Formula, Symmetry, System, Functional, Work function [eV]
MgB, R-3m, (0001) face, DFT (r2SCAN), 4.2
Ni3Pt4Ga, I4/mmm, (112) face, DFT (LDA), 5.3
PtBiSb, P2_13, (100) face, DFT (r2SCAN), 4.5
Sc3PtGe3, C2/m, (113) face, DFT (r2SCAN), 4.2
CsCl-type OsAl, -, (100) face, r²SCAN+rVV10, 4.2
ScAuAl2, Cmcm, (041) face, r²SCAN+rVV10, 4.1
Y4PbS2, Cmcm, (012) face, DFT (r2SCAN), 3.6
LiMgPdSn-type TiFeCoAl, -, "(110) face, no spin", DFT (r2SCAN), 4.5
Er2SnTe, I4_1/amd, (001) face, r²SCAN+rVV10, 4.0
Pr2Rh3Ge, R-3m, (20-25) surface, DFT (r2SCAN), 3.4
Hf2Zr2N3, C2/m, (31-1) face, DFT (PBEsol), 2.9
Sc2TiPt3, Immm, (114) face, DFT (r2SCAN), 3.9